First-principles data

rev-vdW-DF2 predicts that an ordered monolayer of the alkyne C20H38 (R-C≡CH → RCC* + ½ H2, R = octadecyl) on clean Co(0001) (4.76 molecules per nm², 1 per cell) (remark: this kind of calculation missed its lab check; such changes were mostly too negative) has a change in work function on coating of -1.38 eV.
r²SCAN predicts that an In atom (with a share of the trapped electrons; neighbours O at 2.12, 2.42 and 2.55 Å; H at 1.90 Å; nearest metal Ga at 2.74 Å; 1.69 Å from the defect) at an O vacancy with one H 2.4 Å away (charge -1; as H on metal; the missing O was bonded to 2 In, 1 Ga and 1 Zn; the metals nearest to the vacant site are In at 1.7 Å, Ga at 1.9 Å, Zn at 2.3 Å, In at 2.6 Å and Zn at 3.4 Å) in amorphous InGaZnO_x (In/Ga/Zn molar ratio 1/3/6) (remark: such values missed their lab check, which had only other elements; a learned potential made the glass; it may ionize in a larger cell; metals trap two of the electrons, and in HSE06 such forms are almost never as stable as charge +1; the sign means little, as η is near 1) has a quadrupole coupling C_Q of ¹¹⁵In of -329 MHz and a field-gradient asymmetry η of 0.94.
r2SCAN+rVV10 predicts that the band of the bend of OH bonded to Si (mixed with the Si-O stretch of OH bonded to Si; motion of the slab's own bonds; one mode per cell) at the reacting site before the step O-H* + GaMe3 → O-GaMe2* + CH4 on α-cristobalite SiO₂(101) with a single-silanol density of 4.9 nm⁻² (1.6 nm² cell) has a share of the named motion in the band of 61 %.
RPBE//rev-vdW-DF2 gives CH₃CH₂I(ads) → CH₂CH₂I(ads) + H(ads) on Ru(0001) with 1.3 nm⁻² of preadsorbed 2,3-dimethylbutadiene (1.59 nm² cell, dmbd: 2,3-dimethylbutadiene) (remark: a reactant or product has no intact minimum; the clean surface's cell may differ in width; the clean surface's value is doubtful; further bonds break past the saddle) an energy of the transition state less that on the clean surface, both relative to the gas of 0.22 eV.
HSE gives a Lu–Zr defect pair (LuHf–ZrHf) in m-hafnia (charge +1, spin 1, about C1 symmetry, nucleus: O with 2 Hf at 2.04 to 2.09 Å and 1 Lu at 2.13 Å, 2.84 Å from the atom with the most spin) a principal ¹⁷O hyperfine value (smallest in size) of -0.05 MHz, a principal ¹⁷O hyperfine value (middle in size) of -4.52 MHz, a principal ¹⁷O hyperfine value (largest in size) of -9.51 MHz and a core-polarization part of the isotropic ¹⁷O hyperfine coupling of 3.72 MHz.
r²SCAN gives the 15 O atoms (those within 4 Å of the defect) at an O vacancy holding one H (charge -1; as H on metal; the missing O was bonded to 4 In; nearest metals In at 1.8 Å, In at 2.1 Å, In at 2.5 Å, In at 2.5 Å and Ga at 3.4 Å) in amorphous InGaZnO_x (In/Ga/Zn molar ratio 4/1/1) (remark: not checked against measurements; a learned potential made the glass; it may ionize in a larger cell; metals trap two of the electrons, and in HSE06 such forms are almost never as stable as charge +1; without the cell's charged background, about 0.2 eV higher per unit of positive charge) a mean initial-state O 1s binding-energy shift (relative to the same atoms without the defect) of 0.00 eV.
r2SCAN-D4/SMD//B3LYP-D4 gives the reaction SiF₃-Si(OH)₃ + F⁻ (Si-Si cleavage, aqueous, Si cluster model) (3 further explicit waters, etchant at 1 mol/L, associative path) (remark: this method missed its lab check) a Gibbs energy of the fourth transition state relative to the separated reactants (Si-O forms and H transfer, 25 °C) of 57.6 kJ/mol, a Gibbs energy of the fourth intermediate relative to the separated reactants (with the bond broken and a new group on the center, 25 °C) of 19.6 kJ/mol, a Gibbs energy of the fifth transition state relative to the separated reactants (2 H transfers, 25 °C) of 18.1 kJ/mol and a Gibbs energy of the product complex relative to the separated reactants (25 °C) of -165.2 kJ/mol.
BEEF-vdW on rescaled rev-vdW-DF2 geometries gives the Co/Si-terminated CoSi₂(110) surface covered by a layer of F atoms (4.9 F atoms/nm²) (remark: the same calculation in rev-vdW-DF2 missed its lab check on pure metals) a mean adsorption energy per F atom (F taken from gaseous HF minus ½ H2, negative if exothermic) of -1.05 eV.
RPBE ΔSCF on r2SCAN+rVV10 geometries gives a Cu atom (in C5H7CuO2; bonded to 2 O, and to 3 Ir of the surface) of the adsorbed product of the step Cu(acac)2 → Cu(acac)* + acac* on clean Ir(111) (coverage 0.98 per nm²) (remark: not checked against measurements; the product may have lower forms; less sure for a transition metal in a compound) a core-level Cu 2p3/2 binding-energy shift (relative to Cu bonded to 2 O and 2 C in gaseous Cu(hfac)(vtms), after adding the adsorbate-free surface's work function) of -2.48 eV.
PBEsol ΔSCF on r2SCAN+rVV10 geometries predicts that a C atom (bonded to H and 2 C; one of 5 alike) of intact adsorbed aniline on bare amorphous Al2O3 (coverage 0.90 per nm²) (remark: not checked against measurements; one small patch, and a learned potential made the glass) has a core-level C 1s binding-energy shift (relative to C bonded to H and 2 C in gaseous aniline, a mean over 5 such atoms) of 0.85 eV.
DD-r2SCAN gives a Ca–Li defect pair (CaGa–LiGa) in beta-gallium(III) oxide (in its lowest form at each charge) (remark: not checked against measurements) a transition level above valence band (-1/-2) of 2.61 eV, a pressure coefficient of the transition level's height above the valence band (-1/-2) of 13 meV/GPa and a pressure coefficient of the transition level's depth below the conduction band (-1/-2) of 32 meV/GPa.
harmonic transition-state theory on r2SCAN+rVV10//rev-vdW-DF2 gives the reaction RhCl(CO)2* → RhCl(CO)* + CO* on Si-terminated MnP-type RhSi(011) (axes b < a < c) precovered with 20.2 Rh per nm² (1.58 nm² cell) (remark: the same calculation in rev-vdW-DF2 missed its lab check on clean surfaces' barriers; the surface itself rearranges; may be too fast, as any rise to the separated fragments isn't counted) a log10 of the reaction probability per collision from the gas (300 °C) of 0.0.
ωB97M-V//r2SCAN+rVV10 gives SiF₄ adsorption on Si₀.₅Ge₀.₅(100), each dimer OH-terminated at Si and H-terminated at Ge, in an alternating (zigzag) arrangement along the row (coverage 0.82 per nm², intact) (remark: not checked against measurements; one random arrangement of the alloy) an adsorption energy (negative if bound) of -0.46 eV.
PBEsol ΔSCF on r2SCAN+rVV10 geometries gives a Zr atom (in C4H12N2Zr; bonded to 2 N, and to 3 O of the surface) of the adsorbed product of the step O-H* + O-Zr(NMe2)3* → (O)2Zr(NMe2)2* + HNMe2 (earlier: Zr(NMe2)4 binds at O-H and loses NMe2 as HNMe2) on amorphous InGaZnO₄ with 6.9 OH groups/nm² (coverage 0.86 per nm²) (remark: not checked against measurements; one small patch, and a learned potential made the glass; the surface is metastable, as it has a lower form; the product may have lower forms; less sure for a transition metal in a compound) a core-level Zr 3d5/2 binding-energy shift (relative to Zr bonded to 4 N in gaseous Zr(NMe2)4) of 0.07 eV.
r2SCAN on HSE06 geometries predicts that a La–vacancy defect pair (LaZr–VO) in m-zirconium dioxide (charge 0, spin 1/2, on the O site with 3 Zr at a mean 2.09 Å, about C1 symmetry, nucleus: Zr with 6 O at 2.07 to 2.17 Å, 3.6 Å from the atom with the most spin) (remark: hardly checked against measurements for such a metal; the orbital term is left out, and may be large; the isotropic part lacks core polarization; in a test radical the isotropic part was over 25% off the all-electron value) has an axial ⁹¹Zr hyperfine coupling b (A∥ = a + 2b) of -12.5 MHz.
r²SCAN gives one impact of a neutral 25 eV Ar atom on bare Si(100), with buckled dimers (p(2×2)) (incident at 75° from the normal, on a line that passes 0.90 Å from Si at the top and 1.96 Å from Si 0.7 Å below the top, slab at 0 K, at the moment of the greatest force on the projectile) (remark: not checked against measurements; one trajectory, not a mean) a potential energy (relative to the slab at rest and the projectile far away) of 4.55 eV.
r²SCAN predicts that interstitial Na at the C core of the Frank partial of vacancy type in SiC (P63mc) (4H polytype, Burgers vector 1/4[0001], line along ⟨11-20⟩, fault plane (0001), lowest core structure found, one defect per 12.3 Å of line) (remark: this method missed its lab check in Si; the clean core has a lower form, which was corrected for; the core shifts or is rebuilt, so it depends on the defects' spacing) has a binding energy to the dislocation (positive if they attract, Fermi level at mid-gap, charge 0 at the core and +1 in the bulk) of 4.02 eV and a binding energy to the dislocation (positive if they attract, charge +1) of 3.88 eV.
r²SCAN gives a Zn atom (bonded to 4 O; 3.68 Å from the defect) at an O vacancy (charge 0; the missing O was bonded to 2 In and 2 Zn; nearest metals Zn at 1.7 Å, In at 2.1 Å, In at 2.1 Å, Zn at 2.7 Å and Zn at 3.3 Å) in amorphous ternary oxide containing indium and zinc in a mole ratio of 1 to 2 (remark: not checked against measurements; a learned potential made the glass; it may ionize in a larger cell; with the core hole its sign may differ) an initial-state Zn 1s binding-energy shift (relative to its element's mean in the defect-free film) of -0.14 eV and an initial-state Zn 1s binding-energy shift (relative to the same atom without the defect) of 0.03 eV.
rev-vdW-DF2//r2SCAN+rVV10 gives the reaction N-WCl4* + N2H4 → N-WCl3(NHNH2)* + HCl (co-reactant's ligand exchange; following N-H* + WCl5 → N-WCl4* + HCl; the grafted W is bonded to one N of the surface; one surface proton has also moved) on β-Si₃N₄(0001) terminated with 6.0 NH₂ and 6.0 NH groups per nm² (1.50 nm² cell) (remark: r2SCAN+rVV10 missed its lab check on barriers; a lower path may exist) an activation barrier (from the adsorbed state) of 1.14 eV, a transition-state energy (relative to the separated reactants) of 0.16 eV, a reverse barrier (from an intermediate) of 0.93 eV and an overall barrier (largest rise from any state to a later one, desorption included) of 1.54 eV.
r²SCAN gives Cl substituting for Co at the coincidence interface of B20 CoSi(001) with Ti(0001) (one solute atom per 1.15 nm², matched at 6:15 surface cells, rotated by 0°, Ti strained by 3.4% and -0.5%) (remark: not checked against measurements; an idealized interface, with no sites tried inside the Ti; the partner has distorted; r2SCAN probably overstates its magnetism; a lower, rearranged form isn't counted; the host has moments that may be an artifact; the interface was relaxed in a higher electronic state; the conductor would break within itself first) a free-surface segregation energy from a substitutional site in bulk CoSi (negative if bound) (solute on the Ti fracture surface) of -9.30 eV.
DD-r2SCAN predicts that a Hf–Y defect pair (HfAl–YAl) in wurtzite aluminum nitride (P6₃mc) (in its lowest form at each charge) (remark: not checked against measurements) has a relaxation volume (charge +1, Fermi level at the valence band top) of 20.3 Å³, a relaxation volume (charge +1, Fermi level at the conduction band bottom) of 27.3 Å³, a slope of the formation energy with tensile biaxial strain in the (001) plane (charge +1, Fermi level at the valence band top) of -435 meV/%, a slope of the formation energy with tensile strain under uniaxial stress along [100] (charge +1, Fermi level at the valence band top, minimum over orientations) of -157 meV/% and a slope of the formation energy with tensile strain under uniaxial stress along [100] (charge +1, Fermi level at the valence band top, maximum over orientations) of -154 meV/%.
LC-ωPBE-D3(BJ)/SMD//B3LYP-D4 gives Si–O bond cleavage by H2O in the tin silicate cluster SiF₃-OSn(OH)₃ in aqueous solution (3 further explicit waters, in pure water, associative path) (remark: this method missed its lab check; the metal has fewer neighbors than in many solids, so may react far more easily than its film; the metal may hold too few waters; forms with a further bridge, which can be much lower, were left out) a Gibbs energy barrier at 25 °C (largest rise from the reactants or any minimum reached first) of 34.1 kJ/mol and a log10 of the Eyring rate per bond in s⁻¹ (25 °C, in pure water) of 6.8.
r²SCAN gives an O atom (of a hydroxyl; neighbours In at 2.21 Å (which has 6 O), In at 2.27 Å (5 O), In at 2.33 Å (5 O); H at 0.973 Å; 0.97 Å from the defect) at interstitial H (charge -1; as a hydroxyl; nearest metals In at 2.6 Å, In at 2.6 Å, In at 2.8 Å, In at 2.9 Å and In at 3.3 Å) in amorphous In-Ga oxide (In:Ga = 2:1) (remark: such values missed their lab check; a learned potential made the glass; metals trap two of the electrons, and in HSE06 such forms are almost never as stable as charge +1) a quadrupole coupling C_Q of ¹⁷O of -6.16 MHz and a field-gradient asymmetry η of 0.51.
r2SCAN+rVV10 predicts that a single Ni adatom at a close-packed step of Rh(100) (remark: this method missed its lab check on barriers; the program warned about an electronic state; the slab's magnetism may be an artefact) has a hopping barrier on the upper terrace of 0.865 eV, a hopping barrier along the step's foot of 0.675 eV, a barrier for descending the step by a hop, from its upper edge of 1.179 eV, a Ehrlich-Schwoebel barrier by a hop (descent saddle less terrace saddle) of 0.405 eV, a barrier for descending the step by exchange, from its upper edge of 1.105 eV and a Ehrlich-Schwoebel barrier by exchange (descent saddle less terrace saddle) of 0.332 eV.